* TiNb3Al2C2 (P-3m1), +2% biaxial strain in the (0001) plane, other dimensions held: GGA-PBEsol calculated band gap 0.00 eV
* titanium molybdenum aluminum carbide (Ti₂MoAlC₂) (P6₃mc), under 7.5 GPa pressure: PET-OMAD-S (machine-learned potential) atomic volume 11.7 Å³/atom
* TiMoRu3Ni3 (P4mm): r²SCAN cell length a 3.728 angstrom, c-axis length 7.415 angstrom, density ρ 10.04 g/cc, mean NN distance 2.562 angstrom
* InAlGa2N3P (Pm), -1% biaxial strain in the (001) plane: GGA-PBE total energy per atom referenced to zero strain 2.387 meV/atom, mean biaxial stress (tension positive) -2.606 GPa
* TiTaRu2 (P4/mmm): GGA-PBEsol average DOS within approximately ±0.2 eV of the Fermi level 0.782 states/eV per atom, ⟨vF⟩ 3.150 10⁵ m/s
* potassium niobium selenide (KNbSe₂) (P6₃/mmc), under biaxial strain of -1% in the (0001) plane: HSE06@PBE calculated Eg^dir 1.714 eV
* CoPdPt₂Ge₂Si₂ (I4mm): LAK average DOS within approximately ±0.2 eV of the Fermi level 0.185 states/eV per atom
* Y₄Sb₂Te₃ (P-43m): r²SCAN atomic volume 41.1 Å³/atom